Calculations on a sheet of ScSbSeTe2 with revPBE (remark: doubtful) yield an ionization potential (IP) of 4.3 eV.
Calculations on PbSiP2 (space group R3m, rhombohedral) (+1.6% (0001) biaxial strain) with PBE+D3(BJ) (remark: doubtful) yield a unit-cell parameter c of 25.16 angstrom.
With hybrid DFT (HSE06), we obtain for Pb2ZrSnO6 (space group Fm-3m, cubic) a calculated E_g (direct) of 3.671 eV.
Calculations on lithium metagermanate (space group Cmc2_1, orthorhombic) (-1.6% (001) biaxial strain) with DFT-PBEsol yield an energy relative to the unstrained structure of 2.466 meV atom⁻¹ and a mean in-plane normal stress in the tension-positive convention of -2.304 GPa.
Calculations on fluorite-type AuGa2 with PET-OMAD-S (machine-learned potential) yield a formation energy of -0.2 eV/atom.
Calculations on LaYV2O8 (space group I-4m2, tetragonal) ([110]–[001] shear strain: +2.25%) with DFT-PBEsol yield an average nearest-neighbor distance of 1.821 angstrom, a distance from oxygen to the closest atom in its first coordination shell of 1.707 angstrom and a longest center-to-vertex distance in the O coordination polyhedron of 1.719 angstrom.
Calculations on tin disulfide (space group I-42d, tetragonal) with PBE+D3(BJ) yield a volume of 27 Å3/atom.
With hybrid DFT (HSE06), we obtain for Li4ZrTiSi2O10 (space group P4mm, tetragonal) (+2.4% equibiaxial strain in (001), other strain components zero) a calculated E_g (direct) of 5.272 eV.
With DFT-PBE, we obtain for cesium peroxide (space group Immm, orthorhombic) (+2% uniaxial deformation along [001]) a calculated E_g (direct) of 1.702 eV.
Calculations on Co2Pd (space group P-3m1) (+0.75% uniaxial strain along [0001]) with DFT-PBE yield a near-Fermi-level density of states (DOS, window half-width ≈ 0.2 eV) of 0.898 states/eV per atom, a mean magnitude of the group velocity on the Fermi surface of 3.639 10⁵ m/s, a near-E_F spin polarization of -61.93 %, a maximum local spin moment of 1.804 μ_B, an energy relative to the unstrained structure of 0.572 meV atom⁻¹ and a tension-positive uniaxial stress of 2.146 GPa.
Calculations on D022 TiAl3 (space group I4/mmm) with MACE-MPA-0 (machine-learned potential) yield a lowest Γ-point phonon frequency excluding acoustic modes (imaginary reported as negative) of 192.7 cm^-1.
Calculations on CaHfO2S (space group P4/mmm, tetragonal) (P = 9 GPa) with DFT-PBE yield a ΔV/V_0 of -6.563 %.
Calculations on InMnO3 (space group P6_3/mmc, hexagonal) with DFT-PBE yield a magnetization M of 0.8 μ_B/atom.
Calculations on Sn2PtS6 (space group P-3m1, trigonal) with PET-OMat-S+D3(BJ) (machine-learned potential) yield a bulk modulus K of 42 GPa.
With DFT-PBEsol, we obtain for Ge3Si11 (space group R3m) a Voigt–Reuss–Hill shear modulus of 59.93 GPa, a Hill-averaged Young's modulus of 145.5 GPa, a C11 of 173.0 GPa, a C12 of 46.09 GPa and a C13 of 36.18 GPa.
With DFT-PBEsol, we obtain for TiHf2CN2 (space group P-3m1, trigonal) a ρ of 11.21 g/cm³, an average nearest-neighbor distance of 2.211 angstrom, a cell parameter a of 3.154 angstrom, a unit-cell parameter c of 7.650 angstrom and an average nearest-neighbor distance at the 6-coordinate Hf site of 2.250 angstrom.
Calculations on Pb2TiSnO6 (space group Fm-3m, cubic) (+1% uniaxial deformation along [110]) with DFT (LDA) yield a calculated band gap of 2.3 eV.
With DFT (LDA), we obtain for TiMo2ReS8 (space group Pmm2, orthorhombic) a calculated band gap of 0.0 eV.
With SevenNet-l3i5 (machine-learned potential), we obtain for Sn3Sb4 (space group Fd-3m, cubic) (P = 3 GPa) a volume of 33 Å3/atom.
Calculations on Li2InSb (space group P4/mmm) with DFT-PBEsol (remark: without LO-TO splitting) yield a highest optical phonon frequency at Γ of 284 cm^-1.
Calculations on AuCu5I6 (space group P3m1, trigonal) (+2% (11-20) biaxial strain) with DFT-PBEsol yield a calculated band gap of 0.7 eV.
Calculations on PtPdAuCd (space group P2/m, monoclinic) (+3% equibiaxial strain in (001), other strain components zero) with PW91 yield a near-Fermi-level density of states (DOS, window half-width ≈ 0.2 eV) of 0.521 states/eV per atom and a mean magnitude of the group velocity on the Fermi surface of 5.626 10⁵ m/s.
Calculations on ZrTaSiN (space group R3m, rhombohedral) with DFT (r2SCAN) yield a volume of 15 Å3/atom.
With MACE-MPA-0 (machine-learned potential), we obtain for AgLiTaNbO6 (space group R3, rhombohedral) a bulk modulus K of 102 GPa.